{"compound": "Fr2SiS3", "space_group": "No. 84", "method": "r2SCANh", "computed band gap [eV]": 3.6}
{"compound": "Nb2Na3O4", "space_group": "No. 166", "method": "r2SCAN", "formation energy [eV/atom]": -2.1}
{"compound": "SrHfN2", "space_group": "I41/amd", "method": "HSE06", "computed band gap [eV]": 0.9}
{"compound": "Au4P2S6", "space_group": "No. 1", "method": "HSE06", "computed least direct gap [eV]": 2.31}
{"compound": "TaZrC2", "space_group": "No. 166", "method": "r2SCAN", "formation energy [eV/atom]": -0.9}
{"compound": "YNaSe2", "space_group": "No. 166", "method": "HSE06", "formation energy [eV/atom]": -1.9}
{"compound": "HgCsF3", "space_group": "No. 123", "method": "r2SCAN", "magnetic moment [μB/atom]": 0.0}
{"compound": "EuSiSe3", "space_group": "No. 2", "method": "r2SCAN+rVV10", "formation energy [eV/atom]": -1.2}
{"compound": "antiperovskite PbSr3O", "space_group": "No. 221", "method": "PBE", "computed band gap [eV]": 0.0}
{"compound": "Ru2Cs3Cl9", "space_group": "No. 160", "method": "r2SCAN+U", "density [g/cm³]": 3.78, "energy above competing phases [meV/atom]": 10}
{"compound": "MgCaTe2", "space_group": "No. 122", "method": "HSEsol", "volume [Å³/atom]": 38}
{"compound": "RuFe3Li4O8", "space_group": "No. 6", "method": "r2SCAN+U", "magnetic moment [μB/atom]": 0.0}